Calculated properties

With ωB97M-V/SMD//B3LYP-D4, we obtain for the AlAs model cluster AlCl2(H2O)-AsH2 at the second transition state of its aluminum–arsenic bond scission by H3PO4 in aqueous medium (3 further explicit waters, etchant at 1 mol/L, a path on which the metal first binds the new group; at this point: Al-O forms) a Al-As Wiberg bond order (bond to the leaving group) of 0.52, an intrinsic atomic orbital charge on the central Al of 1.06 e, an intrinsic atomic orbital charge on the leaving As of 0.31 e and a Al-O Wiberg bond order (forming bond) of 0.11.
Calculations on the first activated complex formed when an aqueous OH⁻ ion breaks the aluminum–arsenic bond of the AlAs model compound AlCl2(H2O)-AsH2 (3 further explicit waters, etchant at 1 mol/L, hydrolysis; at this point: Al-As breaks) with ωB97M-V/SMD//B3LYP-D4 yield a Al-As Wiberg bond order (bond to the leaving group) of 0.24, an intrinsic atomic orbital charge on the central Al of 1.15 e and an intrinsic atomic orbital charge on the leaving As of -0.66 e.